DFT results

compound & symmetry & method & result \\
\hline
YCu$_2$O$_4$ & C2/c & r2SCAN+U & largest atomic moment 0.64 μB; magnetisation 0.00 T; lead of parallel spins over the best other order -2 meV per magnetic atom \\
FeRh$_4$Si$_2$ & Pnma & r2SCAN meta-GGA & largest atomic moment 3.12 μB; magnetisation 0.50 T; size of the spin polarisation at Fermi level 14 %; lead of parallel spins over the best other order 13 meV per magnetic atom \\